Calculated properties

compound & case & method & remark & result \\
\hline
fluorinated wurtzite ZnO(10-10), with 11.9 F per nm² & Mo atom (in ClMoO2; bonded to 2 O and Cl, and to O and F of the surface) of reacted MoO2Cl2 (split into ClMoO2 (on F, O and Zn) and Cl (on Zn)), at a coverage of 0.75/nm² & r2SCAN ΔSCF on r2SCAN+rVV10 geometries & its lab check passed, but had no case like this; the surface is metastable, as it has a lower form; its calibration, in a metal, may not carry over; other products may be lower; less sure, as electrons probably drifted into a level that the hole pulls down; functionals disagree widely; less sure for a transition metal in a compound & core-level Mo 3d5/2 binding energy (from the vacuum level of the adsorbate-free surface, calibrated to one measured line) 239.25 eV \\
ZrO$_2$ (Pca2₁) & coherently strained (101) film, -1% biaxial, single ferroelectric domain, 1-axis long, 3-axis parallel to the fluorite-referenced polarization & r2SCAN+rVV10 & not checked against measurements & elastic constant C11 401 GPa; elastic constant C22 383 GPa; elastic constant C33 374 GPa; elastic constant C23 128 GPa; elastic constant C13 120 GPa; elastic constant C12 164 GPa \\
non-crystalline Si$_3$N$_4$ with 4.3 surface NH$_2$ and 4.3 surface NH per square nanometer & reaction N-H* + Mo(NtBu)2(NMe2)2 → N-Mo(NtBu)2(NMe2)* + HNMe2 (Mo(NtBu)2(NMe2)2 = bis(tert-butylimido)bis(dimethylamido)molybdenum) at a full inhibitor layer of butanal (bound by butanal → C4H8O*; 0.9 per nm²), 1.16 nm² supercell & r2SCAN+rVV10 & not checked against measurements; its edge-sharing tetrahedra may be unusually reactive; one patch of a glass that a learned potential made; the slab has a lower form & transition-state energy (relative to the separated reactants) -0.36 eV; shift of the transition-state energy by the inhibitor (inhibited less uninhibited surface, each at its best site) 0.06 eV; reaction energy (from the separated reactants to the adsorbed products) -1.14 eV; reaction energy (from the separated reactants to the separated products) -0.68 eV \\
SiF$_2$I* → SiF$_2$* + I* on the Ni/Si-terminated NiSi(010) surface (lattice parameters b < a < c) & - & rev-vdW-DF2 & - & Si-I distance in the transition state (breaking bond) 2.77 Å; magnitude of the transition state's imaginary frequency (rigid slab) 95 cm-1; net Bader charge on the adsorbate in the transition state -0.43 e; zero-point correction to the forward barrier -0.02 eV \\